DFT results

Compound	Space group	System	Method	Remark	E_f [eV]
Hf2TaAlC3	R3m	neutral Hf vacancy (site 2 of 2), 28-atom cell, from the pure elements	optB86b-vdW	doubtful: it includes the strain energy of another functional's geometry	7.67
MnBa₂S₃	Pnma	neutral missing manganese atom, 48-atom simulation cell, with respect to the elemental phases	r2SCAN+rVV10	not the ground state; doubtful: it includes the strain energy of another functional's geometry	3.62
TiCrAl6	P4/mmm	neutral Ti vacancy, 32-atom cell, from the pure elements	SCAN	doubtful: it includes the strain energy of another functional's geometry	2.63
Sn₂AlZr₅	C2/c	neutral zirconium interstitial, 32-atom simulation cell, with respect to the elemental phases	HSE	doubtful: it includes the strain energy of another functional's geometry	3.47
CrAu2	I4/mmm	neutral Au-on-Cr antisite, 24-atom cell, Au-rich	OFR2	doubtful: it includes the strain energy of another functional's geometry	0.16
GaPdRuZr	I-4m2	neutral missing zirconium atom, 32-atom simulation cell, with respect to the elemental phases	GGA-PBEsol	-	3.40
Al₅Ga₃P₂As₆	R3m	neutral missing gallium atom (site 1 of 3), 48-atom simulation cell, with respect to the elemental phases	r²SCAN	doubtful	3.94
GeSi3C3Sn	C2	neutral C vacancy (site 4 of 4), 32-atom cell, from the pure elements	r2SCAN+SOC	-	2.55
YLaAsSb	R3m	neutral antimony interstitial, 28-atom simulation cell, with respect to the elemental phases	BEEF-vdW	doubtful: it includes the strain energy of another functional's geometry	2.66
CuS₂	R-3m	neutral missing copper atom, 24-atom supercell, Cu-rich conditions	r²SCAN	-	0.79
Mg2SiO4	I-42d	neutral Si interstitial, 56-atom cell, from the pure elements	DFT-LDA	doubtful: it includes the strain energy of another functional's geometry	4.45
CuPd₈Y₃	Cm	neutral carbon interstitial defect, 36-atom simulation cell, with respect to the elemental phases	HSE	doubtful: it includes the strain energy of another functional's geometry	1.23
In₃Sc₂Sr	P4/mmm	neutral antisite scandium on the strontium sublattice, 24-atom simulation cell, with respect to the elemental phases	GGA-PBEsol	-	0.38
ScK₂CsP₂O₈	P-3m1	neutral antisite cesium on the potassium sublattice, 28-atom simulation cell, with respect to the elemental phases	GGA-PBEsol	-	0.51
CrNaK₂H₆	Fm-3m	neutral missing hydrogen atom, 30-atom simulation cell, with respect to the elemental phases	WC	doubtful: it includes the strain energy of another functional's geometry	1.11
Ga₆Fe₆Hf	Immm	neutral missing gallium atom (site 3 of 3), 26-atom simulation cell, with respect to the elemental phases	HSE	doubtful: it includes the strain energy of another functional's geometry	2.47